Calculated properties

rev-vdW-DF2//r2SCAN+rVV10 predicts that the etch step Cl2(g) → Cl (held as an anion, near the surface but with no covalent bond to it) + Cl (on its neighbour Si and the site's own Si), with the surface's Si-Si (the named bond) parted (the first reaction of Cl2 near the Si-Si back bond of (*Si)2SiCl2; once the site has reacted with 1 Cl2) on Si(111) covered by 1 ML Cl (one per top Si atom) (1.15 nm^2 surface supercell) (remark: not checked against measurements; an adsorbed atom starts beneath the surface; includes the strain of a crowded layer) has a pre-reaction adsorption energy, negative for a bound state of -0.19 eV and an energy change from the separated reactants to the product of -0.26 eV. ωB97M-V//r2SCAN+rVV10 predicts that the reaction O-SiH2I* + O3 → O-SiHI(OOOH)* (oxidant's insertion; following O-H* + SiH2I2 → O-SiH2I* + HI; the grafted Si is bonded to one O of the surface) on α-cristobalite SiO₂(101) with single silanols (one OH per surface Si) at 4.9 per nm² (periodic surface cell, 1.63 nm²) (remark: not checked against measurements) has an adsorption energy prior to reaction, negative for binding of -0.08 eV and an energy change on going from the separated reactants to the product of -4.02 eV. HSE06-D3(BJ)//r2SCAN+rVV10 predicts that the reaction H2O(g) → OH* + H* (dissociative adsorption) at the two atoms of one dimer (bare Ge and bare Ge) on otherwise hydrogen-terminated Si(001) 2x1 surface (periodic surface cell, 2.36 nm²) (remark: not checked against measurements) has an adsorption energy prior to reaction, negative for binding of -0.58 eV and an energy change on going from the separated reactants to the product of -1.39 eV.